Crystal, Space group, Method, Direct absorption edge (α = 1 μm⁻¹) [eV], Calculated excess of the optical onset over the energy gap [eV], Direct absorption edge (α = 10 μm⁻¹) [eV], Absorption coefficient at 589 nm from direct transitions [per μm], Theoretical maximum power conversion efficiency of a 0.5 μm thick solar cell from direct absorption [%]
CsCuZn2Cl6, "C2/c, no. 15", r2SCAN+rVV10 shifted to the HSE06 gap, 4.47, 0.37, 5.97, 0.00, 0.0
SrYBO4, P21/m, r2SCAN shifted to the HSE06 gap, 6.34, 0.21, 7.35, 0.00, 0.0